Relaxed structures from a DFT study of these cases:
- an O vacancy with added 2 H near the interface of Al2O3 on GaN(0001)
- an O vacancy near the interface of Al2O3 on GaN(0001)

They can include metastable forms and reference structures, such as a clean host or a free molecule. Learned potentials proposed many of the starting structures, and made any amorphous part.

A periodic cell (Al52Ga75H6N75O78, charge +2), relaxed in r2SCAN:
286
Lattice="11.4785 0 0 -0.4415 11.47 0 -0.3313 -0.3754 23.6772" pbc="T T T"
N 7.863 5.498 0.039
N 8.746 2.452 0.127
N 2.535 4.005 0.058
N 10.954 4.781 0.121
N 0.786 10.086 0.051
N 6.537 0.17 0.233
N 0.336 1.684 0.193
N 4.742 6.266 0.173
N 6.952 8.549 0.156
N 3.897 9.36 0.213
N 1.68 7.061 0.263
N 10.038 7.829 0.318
N 9.143 10.882 0.305
Ga 5.161 1.483 0.674
Ga 2.157 2.197 0.696
Ga 7.364 3.739 0.686
Ga 10.481 3.009 0.782
Ga 4.309 4.469 0.76
Ga 1.224 5.238 0.801
Ga 9.579 5.995 0.818
Ga 6.555 6.744 0.785
Ga 3.473 7.565 0.845
Ga 5.668 9.829 0.841
Ga 2.538 10.633 0.758
Ga 10.957 11.34 0.812
Ga 8.296 0.733 0.87
Ga 0.338 8.352 0.856
Ga 8.675 9.078 0.908
N 5.185 1.45 2.659
N 2.115 2.21 2.666
N 10.507 2.979 2.728
N 7.396 3.736 2.678
N 4.308 4.496 2.715
N 1.231 5.267 2.743
N 6.53 6.789 2.739
N 2.54 10.631 2.713
N 10.956 11.381 2.748
N 8.288 0.699 2.79
N 9.615 6.016 2.763
N 3.438 7.565 2.772
N 0.356 8.335 2.784
N 8.722 9.092 2.824
N 5.648 9.86 2.771
Ga 3.432 0.946 3.344
Ga 5.64 3.223 3.336
Ga 6.506 0.193 3.37
Ga 0.358 1.706 3.363
Ga 8.732 2.494 3.374
Ga 2.55 3.983 3.365
Ga 10.948 4.755 3.396
Ga 7.843 5.504 3.37
Ga 4.764 6.276 3.371
Ga 1.673 7.045 3.407
Ga 10.06 7.804 3.402
Ga 6.955 8.571 3.416
Ga 3.868 9.363 3.379
Ga 0.797 10.118 3.411
Ga 9.181 10.889 3.402
N 6.519 0.191 5.319
N 3.424 0.948 5.304
N 0.354 1.708 5.324
N 8.747 2.486 5.33
N 5.642 3.237 5.297
N 2.544 3.997 5.326
N 7.855 5.526 5.323
N 4.762 6.297 5.324
N 3.867 9.364 5.329
N 9.193 10.889 5.346
N 10.951 4.761 5.351
N 1.669 7.05 5.355
N 10.069 7.812 5.353
N 6.97 8.593 5.356
N 0.79 10.114 5.354
Ga 8.297 0.693 5.943
Ga 5.186 1.459 5.94
Ga 7.407 3.747 5.948
Ga 4.315 4.51 5.938
Ga -0.08 -0.071 5.986
Ga 2.11 2.218 5.976
Ga 10.516 2.979 5.983
Ga 1.23 5.272 5.998
Ga 9.618 6.029 5.977
Ga 6.533 6.801 5.954
Ga 3.436 7.576 5.96
Ga 0.351 8.33 5.993
Ga 8.753 9.101 5.968
Ga 5.635 9.876 5.952
Ga 2.549 10.641 5.976
N -0.06 -0.073 7.945
N 8.31 0.688 7.892
N 5.177 1.462 7.889
N 2.106 2.23 7.944
N 7.41 3.752 7.901
N 4.312 4.527 7.893
N 9.617 6.028 7.939
N 6.546 6.822 7.903
N 3.434 7.587 7.918
N 8.778 9.107 7.921
N 5.636 9.887 7.902
N 2.542 10.646 7.931
N 10.528 2.981 7.955
N 1.225 5.284 7.978
N 0.356 8.329 7.955
Ga 6.531 0.215 8.502
Ga 8.739 2.47 8.518
Ga 5.634 3.242 8.494
Ga 4.776 6.316 8.499
Ga 6.992 8.627 8.489
Ga 3.868 9.378 8.541
Ga 3.424 0.953 8.572
Ga 0.36 1.692 8.612
Ga 2.566 4.006 8.565
Ga 10.928 4.771 8.606
Ga 7.846 5.533 8.55
Ga 1.686 7.075 8.587
Ga 10.072 7.803 8.577
Ga 0.798 10.105 8.605
Ga 9.206 10.901 8.551
N 6.526 0.26 10.439
N 5.623 3.248 10.435
N 4.794 6.337 10.441
N 7.015 8.681 10.426
N 3.399 0.963 10.541
N 8.736 2.48 10.456
N 7.81 5.535 10.523
N 10.073 7.771 10.545
N 3.864 9.397 10.5
N 9.239 10.921 10.504
N 0.361 1.674 10.617
N 2.588 4.024 10.552
N 10.915 4.777 10.621
N 1.712 7.076 10.586
N 0.809 10.056 10.582
Ga 7.382 3.722 11.046
Ga 5.666 9.949 10.988
Ga 8.296 0.693 11.141
Ga 5.184 1.489 11.094
Ga 10.466 2.941 11.103
Ga 4.387 4.563 11.052
Ga 1.254 5.292 11.109
Ga 6.536 6.897 11.055
Ga 3.503 7.609 11.109
Ga 8.793 9.15 11.054
Ga 2.119 2.253 11.206
Ga 0.343 8.28 11.229
Ga 2.542 10.648 11.206
Ga -0.054 -0.142 11.262
Ga 9.525 6.033 11.251
H 8.339 0.657 12.676
O 6.637 7.478 12.821
O 5.421 10.098 12.818
O 7.264 3.31 12.865
O 4.771 4.639 12.93
O 3.952 7.473 12.928
O 9.122 9.074 12.91
O 4.994 1.592 12.962
O 10.349 2.968 13.036
O 1.194 5.261 13.005
O 1.799 2.579 13.075
O 8.979 6.167 13.12
O -0.204 10.859 13.091
O 2.595 10.943 13.095
O 0.18 8.001 13.18
Al 8.224 7.758 13.621
Al 5.58 3.143 13.739
Al 0.412 3.7 13.704
Al 5.365 8.501 13.701
Al 4.285 11.172 13.741
Al 8.686 2.846 13.833
Al 4.073 5.981 13.881
Al 10.624 9.387 13.977
Al 0.409 6.498 14.069
Al 1.632 -0.18 14.304
Al 2.641 2.525 14.647
O 10.912 5.053 14.615
O 8.59 1.299 14.741
Al 9.219 5.662 14.903
O 7.085 8.679 14.864
O 4.311 9.415 14.866
O 4.072 3.483 15.033
O 5.395 6.814 14.978
O 5.481 0.421 15.144
O 0.4 0.942 15.141
O 8.801 3.965 15.15
O 9.69 7.534 15.085
O 0.801 9.784 15.241
O 9.54 10.306 15.234
Al 10.14 0.592 15.324
O 2.943 0.891 15.277
O 6.549 2.925 15.265
O 1.187 3.392 15.389
H 4.651 6.855 15.614
Al 6.984 1.159 15.651
O 7.629 5.943 15.909
O 0.944 6.405 15.85
Al 8.061 9.721 15.956
Al 2.653 6.296 16.082
Al 6.75 7.436 16.2
Al 7.393 4.16 16.33
Al 0.016 4.86 16.348
Al 4.42 0.89 16.549
Al 4.22 9.282 16.544
O 7.247 11.098 16.597
Al 0.549 1.973 16.702
O 10.248 1.505 16.82
Al 4.304 3.904 16.761
O 2.65 8.177 16.811
Al 0.975 9.292 16.882
O 10.037 5.765 16.97
Al 9.708 7.525 16.968
O 8.105 8.339 17.086
O 6.113 1.439 17.276
O 5.36 8.05 17.269
O 3.763 2.365 17.416
O 5.872 4.486 17.382
O 3.117 5.175 17.373
O 10.867 8.791 17.424
O 3.916 10.749 17.445
O 0.081 3.579 17.562
O 8.511 3.818 17.762
H 2.875 8.094 17.766
O 1.405 1.253 18.048
Al 7.109 0.353 18.127
Al 9.489 2.422 18.086
O 1.572 9.824 18.496
Al 9.109 5.324 18.669
O 8.461 1.154 18.816
O 9.686 7.195 18.965
Al 5.078 7.638 19.029
Al 10.225 9.234 19.102
Al 1.495 -0.037 19.22
Al 3.441 2.348 19.176
Al 5.916 4.643 19.219
O 5.847 10.729 19.234
Al 2.875 5.323 19.332
O 4.615 5.981 19.332
O 1.579 6.636 19.31
O 3.665 8.7 19.285
O 8.648 10.083 19.33
Al 4.028 10.6 19.35
O -0.658 10.945 19.292
Al 0.308 3.449 19.413
O 2.159 3.64 19.39
O 10.564 2.155 19.496
O 10.675 4.917 19.537
O 3.367 0.576 19.596
Al 9.857 0.452 19.701
O 4.914 3.251 19.731
O 7.56 5.209 19.686
Al 1.854 8.416 19.723
Al -0.258 6.635 19.852
O 6.483 8.068 19.905
Al 7.087 9.665 19.876
O 0.066 8.473 20.103
O 1.554 -0.31 21.131
O 0.53 3.6 21.318
O 3.019 5.176 21.266
O 3.92 10.539 21.27
O 9.327 0.601 21.426
O 6.743 2.037 21.375
O 3.398 2.277 21.47
O 5.808 4.8 21.522
O 2.009 8.605 21.496
Al 5.289 2.939 21.611
O 8.949 3.839 21.587
O 10.769 6.32 21.587
O 7.217 9.744 21.634
Al 3.145 0.429 21.672
Al 7.612 5.136 21.66
O 8.014 6.927 21.721
O 4.807 7.637 21.713
Al 2.232 3.653 21.848
O 10.001 9.255 21.76
Al 0.432 9.587 21.806
Al 8.358 2.114 21.924
Al 10.595 4.505 21.913
Al 6.615 8.056 21.91
Al 4.459 5.893 22
Al 3.635 8.967 22.06
Al 9.612 7.523 22.182
Al 8.738 10.463 22.173
H -0.026 1.289 22.849
H 6.258 -0.231 22.89
H 1.346 6.719 22.921
N 3.095 0.509 23.628
N 5.259 2.87 23.643

A periodic cell (Al52Ga75H6N75O78, charge +4), relaxed in HSE06:
286
Lattice="11.4785 0 0 -0.4415 11.47 0 -0.3313 -0.3754 23.6772" pbc="T T T"
N 3.429 0.897 0.021
N 5.596 3.253 0.02
N 2.533 4.023 0.112
N 10.944 4.815 0.121
N 7.846 5.517 0.082
N 0.8 10.121 0.113
N 0.338 1.712 0.226
N 8.738 2.466 0.15
N 4.737 6.291 0.205
N 6.95 8.57 0.154
N 3.882 9.364 0.193
N 6.536 0.183 0.256
N 1.669 7.083 0.285
N 10.035 7.862 0.326
N 9.155 10.913 0.304
Ga 5.167 1.498 0.716
Ga 2.159 2.217 0.737
Ga 7.356 3.751 0.72
Ga 10.477 3.04 0.785
Ga 4.312 4.486 0.786
Ga 1.213 5.258 0.814
Ga 9.578 6.024 0.82
Ga 6.544 6.774 0.803
Ga 5.653 9.841 0.83
Ga 2.555 10.644 0.797
Ga 10.959 11.373 0.844
Ga 8.294 0.744 0.882
Ga 3.461 7.583 0.857
Ga 0.334 8.373 0.875
Ga 8.672 9.109 0.905
N 5.19 1.461 2.699
N 2.118 2.223 2.707
N 10.505 2.998 2.743
N 7.4 3.75 2.71
N 4.311 4.51 2.748
N 2.549 10.641 2.748
N 8.29 0.71 2.807
N 1.228 5.282 2.766
N 9.614 6.036 2.773
N 6.531 6.809 2.759
N 3.435 7.582 2.791
N 0.352 8.351 2.806
N 8.718 9.113 2.827
N 5.646 9.871 2.771
N 10.953 11.398 2.777
Ga 6.51 0.197 3.378
Ga 3.437 0.959 3.362
Ga 0.355 1.724 3.372
Ga 8.734 2.503 3.382
Ga 5.645 3.235 3.352
Ga 2.55 4 3.375
Ga 10.943 4.773 3.399
Ga 7.846 5.523 3.375
Ga 4.766 6.294 3.374
Ga 1.671 7.06 3.411
Ga 10.052 7.823 3.401
Ga 6.954 8.591 3.418
Ga 3.876 9.374 3.392
Ga 0.798 10.134 3.418
Ga 9.179 10.901 3.415
N 6.525 0.194 5.335
N 3.433 0.957 5.329
N 0.354 1.715 5.341
N 8.751 2.487 5.35
N 5.652 3.242 5.323
N 7.859 5.539 5.338
N 4.769 6.31 5.338
N 2.548 4.007 5.355
N 10.951 4.772 5.37
N 1.672 7.061 5.375
N 10.062 7.826 5.361
N 6.971 8.607 5.369
N 3.88 9.375 5.351
N 0.793 10.128 5.367
N 9.19 10.894 5.368
Ga 5.199 1.461 5.942
Ga 7.42 3.758 5.946
Ga 4.329 4.521 5.923
Ga 3.445 7.588 5.947
Ga -0.085 -0.065 5.983
Ga 8.295 0.696 5.953
Ga 2.111 2.218 5.966
Ga 10.518 2.985 5.974
Ga 1.23 5.281 5.986
Ga 9.619 6.045 5.972
Ga 6.541 6.816 5.951
Ga 0.342 8.344 5.972
Ga 8.748 9.108 5.98
Ga 5.648 9.887 5.967
Ga 2.556 10.647 5.967
N 8.302 0.682 7.919
N 5.192 1.46 7.909
N 7.434 3.76 7.912
N 4.337 4.536 7.896
N 6.553 6.832 7.914
N 3.446 7.6 7.923
N 0.346 8.339 7.939
N 8.768 9.102 7.949
N 5.654 9.897 7.937
N 2.552 10.648 7.934
N -0.071 -0.076 7.954
N 2.11 2.219 7.956
N 10.539 2.978 7.962
N 1.231 5.286 8.017
N 9.626 6.04 7.951
Ga 6.533 0.218 8.545
Ga 3.44 0.948 8.548
Ga 8.753 2.46 8.503
Ga 5.66 3.242 8.463
Ga 2.598 3.994 8.494
Ga 7.853 5.551 8.542
Ga 4.79 6.329 8.475
Ga 1.686 7.112 8.518
Ga 6.989 8.624 8.526
Ga 3.886 9.393 8.522
Ga 0.356 1.681 8.598
Ga 10.911 4.764 8.566
Ga 10.075 7.815 8.585
Ga 0.802 10.108 8.569
Ga 9.197 10.893 8.559
N 8.77 2.46 10.443
N 5.659 3.251 10.415
N 4.798 6.355 10.442
N 6.501 0.267 10.532
N 3.41 0.961 10.548
N 2.629 4.015 10.521
N 7.83 5.55 10.525
N 6.988 8.658 10.49
N 3.879 9.4 10.501
N 0.834 10.041 10.536
N 9.216 10.896 10.521
N 0.359 1.64 10.637
N 1.713 7.092 10.559
N 10.089 7.783 10.563
N 10.935 4.768 10.663
Ga 1.272 5.289 10.797
Ga 7.438 3.724 10.965
Ga 4.435 4.573 10.991
Ga 3.502 7.611 11.004
Ga 5.156 1.534 11.096
Ga 2.11 2.25 11.1
Ga 10.482 2.925 11.117
Ga 6.536 6.872 11.103
Ga 8.769 9.125 11.085
Ga 5.657 9.941 11.052
Ga 8.31 0.695 11.17
Ga 0.346 8.294 11.243
Ga 2.549 10.637 11.152
Ga -0.507 11.25 11.233
Ga 9.545 6.056 11.269
H 8.34 0.646 12.719
O 7.374 3.268 12.787
O 5.025 4.785 12.825
O 6.513 7.338 12.936
O 8.966 8.979 12.93
O 5.362 9.995 12.906
O 4.712 2.077 12.969
O 1.913 2.657 13.039
O 10.323 2.771 13.037
O 3.844 7.535 12.993
O -0.195 10.529 12.987
O 8.964 6.143 13.097
O 2.597 10.838 13.076
H 2.003 4.487 13.194
O 2.218 5.446 13.191
O 0.303 7.853 13.181
H 3.138 8.021 13.442
Al 5.807 3.357 13.619
Al 8.132 7.631 13.713
Al 5.404 8.448 13.816
Al 8.717 2.865 13.856
Al 3.917 5.51 13.947
Al 0.361 2.669 13.967
Al 0.817 6.386 13.995
Al 10.488 9.195 14
Al 4.163 10.795 13.973
Al 3.315 2.261 14.113
O -0.269 5.053 14.208
Al 1.109 11.162 14.191
O 0.251 0.989 14.555
Al 9.58 5.67 14.748
O 8.6 1.382 14.849
O 3.937 3.803 14.899
O 5.429 0.496 14.986
O 9.588 7.706 14.999
O 6.898 8.553 14.984
O 4.261 9.308 14.999
O 2.951 0.854 15.14
O 8.856 4.085 15.073
O 6.544 3.021 15.213
O 9.496 10.333 15.194
Al 10.152 0.593 15.301
O 4.235 6.448 15.345
O 0.778 9.842 15.305
O 1.012 3.261 15.498
Al 6.948 1.174 15.593
O 1.382 6.195 15.673
O 7.484 6.024 15.909
Al 8.044 9.676 15.914
Al 0.258 4.813 16.163
Al 7.438 4.279 16.305
O 10.312 5.836 16.439
Al 4.44 0.862 16.535
Al 2.893 6.535 16.469
Al 6.751 7.468 16.482
O 7.182 11.055 16.49
O 10.541 1.548 16.744
Al 4.316 4 16.715
Al 4.07 9.159 16.74
Al 0.727 2.23 16.946
Al 9.72 7.437 16.95
O 2.554 8.216 16.894
Al 1.037 9.238 16.904
O 8.149 8.379 17.128
O 6.119 1.413 17.192
O 3.791 2.4 17.256
O 5.903 4.455 17.405
O 5.315 8.009 17.398
O 10.865 8.757 17.375
O 3.941 10.764 17.449
O 3.152 5.145 17.506
O 0.163 3.773 17.68
O 8.633 3.901 17.705
Al 7.137 0.33 18.042
Al 9.603 2.459 17.962
O 1.602 1.427 18.21
O 1.522 9.893 18.516
O 8.552 1.154 18.59
O 9.664 6.838 18.723
Al 9.005 5.172 18.939
Al 3.341 2.333 19.02
Al 10.37 9.45 18.978
Al 5.829 4.605 19.244
Al 5.026 7.669 19.196
O 5.926 10.759 19.231
O -0.6 11.12 19.232
Al 1.586 0.015 19.299
O 1.564 6.601 19.344
O 8.736 10.115 19.31
O 10.573 2.199 19.432
Al 2.874 5.305 19.426
O 4.605 5.993 19.425
O 3.685 8.809 19.399
Al 4.098 10.644 19.431
Al 0.317 3.489 19.53
O 2.151 3.641 19.483
O 3.431 0.601 19.621
Al 1.833 8.419 19.641
Al 9.855 0.53 19.673
O 4.805 3.234 19.704
O 10.599 4.837 19.753
O 7.46 5.101 19.784
Al -0.295 6.614 19.806
O 6.521 8.094 19.92
O -0.027 8.421 19.933
Al 7.17 9.675 19.866
O 1.573 -0.246 21.176
O 2.991 5.186 21.334
O 3.947 10.593 21.341
O 9.3 0.645 21.383
O 6.716 2.067 21.373
O 0.528 3.566 21.398
O 1.942 8.661 21.439
O 3.421 2.282 21.603
Al 5.239 2.929 21.638
O 8.916 3.855 21.637
O 5.752 4.769 21.586
O 10.777 6.382 21.577
O 7.301 9.742 21.621
O 8.029 6.92 21.727
O 4.802 7.649 21.69
Al 3.177 0.469 21.756
Al 7.555 5.119 21.759
O 10.088 9.31 21.782
Al 2.239 3.643 21.901
Al 10.582 4.544 21.889
Al 6.637 8.074 21.911
Al 0.465 9.667 21.896
Al 8.319 2.141 21.955
Al 4.442 5.902 22.034
Al 3.596 8.981 22.024
Al 9.631 7.565 22.188
Al 8.79 10.504 22.169
H 6.242 -0.204 22.915
H -0.005 1.327 22.884
H 1.325 6.733 22.945

A periodic cell (Al52Ga75H6N75O78, charge +4), relaxed in HSE06:
286
Lattice="11.4785 0 0 -0.4415 11.47 0 -0.3313 -0.3754 23.6772" pbc="T T T"
N 3.427 0.891 0.02
N 5.592 3.247 0.021
N 2.534 4.018 0.113
N 10.941 4.811 0.122
N 7.843 5.513 0.087
N 0.798 10.116 0.121
N 0.335 1.708 0.227
N 8.736 2.461 0.154
N 4.734 6.286 0.214
N 6.946 8.564 0.157
N 3.877 9.356 0.196
N 6.533 0.178 0.258
N 1.665 7.079 0.288
N 10.03 7.858 0.328
N 9.152 10.907 0.304
Ga 5.164 1.493 0.719
Ga 2.156 2.213 0.736
Ga 7.355 3.746 0.724
Ga 10.475 3.037 0.788
Ga 4.309 4.481 0.791
Ga 1.21 5.254 0.814
Ga 9.576 6.02 0.824
Ga 6.541 6.769 0.811
Ga 5.649 9.836 0.832
Ga 2.553 10.64 0.801
Ga 10.954 11.371 0.847
Ga 8.292 0.739 0.885
Ga 3.456 7.577 0.864
Ga 0.329 8.368 0.88
Ga 8.668 9.104 0.909
N 5.187 1.464 2.7
N 2.112 2.225 2.706
N 10.502 3 2.745
N 7.398 3.752 2.713
N 8.287 0.712 2.809
N 4.309 4.513 2.751
N 1.224 5.284 2.766
N 9.61 6.039 2.775
N 6.529 6.811 2.764
N 3.432 7.584 2.795
N 0.346 8.353 2.81
N 8.715 9.115 2.83
N 5.643 9.872 2.773
N 2.545 10.644 2.752
N 10.948 11.403 2.78
Ga 6.508 0.2 3.379
Ga 3.432 0.963 3.363
Ga 0.35 1.729 3.379
Ga 8.732 2.506 3.387
Ga 5.643 3.239 3.354
Ga 2.546 4.002 3.376
Ga 10.938 4.776 3.401
Ga 7.845 5.525 3.382
Ga 4.763 6.297 3.38
Ga 1.667 7.063 3.413
Ga 10.047 7.824 3.409
Ga 6.952 8.594 3.421
Ga 3.873 9.377 3.395
Ga 0.792 10.137 3.419
Ga 9.175 10.904 3.42
N 6.524 0.204 5.334
N 3.426 0.969 5.33
N 0.347 1.727 5.349
N 5.65 3.253 5.322
N 7.859 5.548 5.344
N 4.766 6.32 5.343
N 8.749 2.498 5.354
N 2.543 4.015 5.351
N 10.945 4.781 5.366
N 1.668 7.073 5.372
N 10.056 7.831 5.368
N 6.969 8.615 5.371
N 3.877 9.384 5.353
N 0.784 10.137 5.367
N 9.184 10.903 5.372
Ga 5.196 1.471 5.935
Ga 7.417 3.769 5.95
Ga 4.323 4.53 5.922
Ga 11.387 -0.055 5.987
Ga 8.293 0.709 5.96
Ga 2.104 2.232 5.971
Ga 10.512 3.002 5.988
Ga 1.223 5.292 5.981
Ga 9.62 6.05 5.989
Ga 6.541 6.825 5.955
Ga 3.439 7.597 5.951
Ga 0.337 8.352 5.975
Ga 8.744 9.117 5.986
Ga 5.648 9.898 5.964
Ga 2.547 10.657 5.959
N 8.301 0.705 7.927
N 5.189 1.476 7.896
N 7.426 3.778 7.912
N 4.329 4.551 7.892
N 6.557 6.846 7.919
N 3.44 7.615 7.93
N 0.339 8.354 7.939
N 5.655 9.916 7.931
N 2.54 10.663 7.923
N -0.08 -0.061 7.96
N 2.099 2.24 7.969
N 10.531 3.008 7.981
N 1.225 5.305 7.981
N 9.633 6.046 7.972
N 8.763 9.119 7.955
Ga 6.529 0.239 8.542
Ga 3.441 0.96 8.523
Ga 8.743 2.488 8.521
Ga 5.654 3.256 8.458
Ga 2.579 4.035 8.49
Ga 4.791 6.34 8.465
Ga 1.668 7.11 8.521
Ga 6.986 8.64 8.53
Ga 3.885 9.419 8.499
Ga 0.333 1.698 8.592
Ga 10.942 4.79 8.617
Ga 7.856 5.561 8.554
Ga 10.071 7.83 8.59
Ga 0.793 10.119 8.57
Ga 9.188 10.91 8.571
N 5.651 3.263 10.4
N 4.796 6.372 10.441
N 6.492 0.296 10.522
N 3.409 0.97 10.526
N 8.751 2.497 10.461
N 2.621 4.037 10.504
N 7.83 5.567 10.54
N 1.705 7.121 10.534
N 6.981 8.682 10.497
N 3.883 9.445 10.479
N 0.821 10.06 10.538
N 9.204 10.92 10.538
N 10.079 7.802 10.567
N 0.338 1.662 10.658
N 10.985 4.798 10.712
Ga 3.491 7.656 10.901
Ga 2.103 2.264 10.954
Ga 7.406 3.747 11.007
Ga 4.429 4.574 10.971
Ga 1.339 5.336 11.029
Ga 5.657 9.976 11.043
Ga 5.149 1.558 11.109
Ga 6.538 6.895 11.1
Ga 8.765 9.144 11.099
Ga 2.537 10.656 11.141
Ga 8.295 0.726 11.176
Ga 10.459 2.963 11.153
Ga 0.338 8.305 11.247
Ga 9.56 6.064 11.268
Ga -0.518 11.267 11.25
H 8.272 0.68 12.725
O 7.241 3.331 12.821
O 4.895 4.798 12.82
O 4.66 2.058 12.949
O 6.524 7.348 12.949
O 3.862 7.65 12.931
O 8.97 8.978 12.943
O 5.383 10.057 12.908
O 10.199 2.806 13.042
H 2.107 3.85 13.024
O 2.154 5.541 12.995
O -0.199 10.53 12.995
O 1.902 2.871 13.093
O 9.002 6.132 13.112
O 2.589 10.844 13.063
O 0.26 7.816 13.187
H 3.16 8.163 13.361
Al 3.815 5.876 13.634
Al 5.659 3.401 13.732
Al 8.162 7.618 13.726
Al 5.478 8.526 13.821
Al 8.577 2.873 13.886
Al 0.838 6.31 13.927
Al 0.223 2.914 14.032
Al 10.508 9.187 14.012
Al 4.148 10.824 13.97
Al 3.324 2.21 14.166
O -0.221 4.908 14.163
Al 1.079 11.202 14.191
O 0.234 1.114 14.432
Al 9.637 5.619 14.73
O 8.592 1.357 14.849
O 5.376 0.535 15.01
O 4.119 3.575 14.963
O 9.587 7.705 15.012
O 6.932 8.558 14.995
O 4.288 9.326 14.989
O 2.863 0.812 15.13
O 8.878 4.083 15.096
Al 10.184 0.633 15.231
O 6.652 2.99 15.211
O 4.179 6.411 15.218
O 9.522 10.363 15.191
O 0.751 9.862 15.298
Al 6.945 1.161 15.601
O 1.067 3.27 15.566
O 1.385 6.169 15.618
Al 8.083 9.692 15.917
O 7.504 6.022 15.992
Al 0.336 4.813 16.245
Al 7.459 4.267 16.331
O 10.378 5.829 16.391
Al 2.907 6.505 16.395
Al 6.785 7.486 16.506
O 7.145 11.028 16.478
Al 4.456 0.855 16.595
O 10.578 1.55 16.715
Al 4.32 3.937 16.727
Al 4.068 9.144 16.726
O 2.556 8.192 16.848
Al 9.724 7.408 16.931
Al 1.037 9.22 16.883
Al 0.755 2.228 16.985
O 8.177 8.402 17.142
O 6.122 1.402 17.213
O 3.769 2.356 17.322
O 5.905 4.404 17.414
O 5.308 7.983 17.377
O 10.873 8.727 17.365
O 3.15 5.127 17.464
O 3.943 10.739 17.459
O 0.176 3.769 17.728
O 8.654 3.874 17.719
Al 9.618 2.425 17.949
Al 7.139 0.301 18.042
O 1.586 1.424 18.273
O 1.519 9.868 18.504
O 8.57 1.114 18.563
O 9.674 6.782 18.693
Al 9.004 5.133 18.961
Al 10.371 9.429 18.961
Al 3.341 2.312 19.084
Al 5.83 4.582 19.243
Al 5.02 7.644 19.181
O 5.929 10.735 19.234
O -0.6 11.095 19.23
Al 1.585 -0.016 19.31
O 1.556 6.581 19.334
O 8.739 10.091 19.317
O 10.566 2.175 19.435
Al 2.871 5.298 19.416
O 4.6 5.968 19.405
O 3.678 8.781 19.392
Al 4.102 10.612 19.442
O 2.155 3.639 19.503
O 3.435 0.565 19.637
Al 0.317 3.459 19.559
Al 1.822 8.398 19.636
Al 9.856 0.504 19.675
O 4.815 3.216 19.728
O 10.594 4.81 19.79
O 7.455 5.08 19.792
Al -0.3 6.591 19.805
O 6.513 8.07 19.909
O -0.039 8.395 19.921
Al 7.172 9.648 19.864
O 1.57 -0.266 21.182
O 2.99 5.184 21.336
O 3.949 10.565 21.348
O 9.294 0.629 21.381
O 6.715 2.05 21.381
O 0.524 3.539 21.416
O 1.933 8.644 21.436
O 3.412 2.266 21.587
Al 5.243 2.921 21.646
O 8.909 3.844 21.644
O 5.749 4.763 21.597
O 10.777 6.376 21.581
O 7.301 9.719 21.619
O 8.027 6.91 21.726
O 4.799 7.634 21.692
Al 3.178 0.448 21.757
Al 7.551 5.109 21.768
O 10.091 9.299 21.787
Al 2.24 3.637 21.902
Al 10.578 4.534 21.889
Al 6.632 8.058 21.916
Al 0.462 9.655 21.908
Al 8.318 2.128 21.96
Al 4.438 5.891 22.046
Al 3.589 8.959 22.029
Al 9.629 7.556 22.191
Al 8.787 10.489 22.169
H 6.24 -0.208 22.916
H -0.009 1.325 22.885
H 1.321 6.731 22.948
